| crystal | symmetry | functional | result |
|---|---|---|---|
| TiW₇ | No. 123 | r2SCAN | incompressibility 291 GPa |
| MgNi2Cd | Fm-3m | a learned potential, at 300 K with vibrations, on a structure that the potential relaxed and DFT didn't | volume at 300 K from a machine-learned potential including vibrational effects 14.42 Å^3/atom |